- Al (111)/trigonal La2O3 (0001) junction, coincidence cell 3: r²SCAN+rVV10 shortest distance across 1.83 Å, interface dipole 1.55 eV
- fcc Co (111)/cubic C (111) junction: r²SCAN+rVV10 shortest distance across 2.00 Å
- SrSn2As2 (0001)/CaZnF4 (112) junction: r²SCAN+rVV10 shortest distance across 2.72 Å, interface dipole -0.356 eV
- Im-3m V(110) on Im-3 IrSb3(110), fit 2: r²SCAN+rVV10 shortest distance across 2.40 Å
- cubic TaN (100)/SiO2 (001) (P41212) junction: r²SCAN+rVV10 shortest distance across 1.75 Å
- P42/mnm RuO2(101) on P42/mnm GeO2(101): r²SCAN+rVV10 shortest distance across 1.90 Å, interface dipole -1.32 eV
- HoAs (100)/ScF3 (110) junction, coincidence cell 2: r²SCAN+rVV10 shortest distance across 2.12 Å, interface dipole -2.17 eV
- HoHg (110)/rhombohedral Al2O3 (01-12) junction: r²SCAN+rVV10 shortest distance across 2.23 Å, interface dipole 0.612 eV
- TaB2 (10-12)/BAs (100) junction: r²SCAN+rVV10 shortest distance across 2.07 Å
- P63/mmc Ti(0001) on P-4m2 CdZnTe2(001) [zincblende (100)], fit 4: r²SCAN+rVV10 shortest distance across 2.63 Å, interface dipole 0.183 eV
- Zr3Al3C5 (0001)/ZnO (11-20) junction, coincidence cell 3: r²SCAN+rVV10 shortest distance across 1.80 Å, interface dipole -1.76 eV
- Ti (0001)/SrF2 (111) junction: r²SCAN+rVV10 shortest distance across 2.13 Å, interface dipole 2.69 eV
- 1T'-MoTe2 (001)/K3Sb (10-10) junction, coincidence cell 2: r²SCAN+rVV10 shortest distance across 3.34 Å, interface dipole 2.57 eV
- Y4C5 (010)/cubic C (111) junction: r²SCAN+rVV10 shortest distance across 1.52 Å
- Ti2O (0001)/hexagonal MoTe2 (0001) junction: r²SCAN+rVV10 shortest distance across 2.77 Å, interface dipole 0.0896 eV
- NiB (010)/MgO (100) junction, coincidence cell 2: r²SCAN+rVV10 shortest distance across 2.30 Å, interface dipole 1.25 eV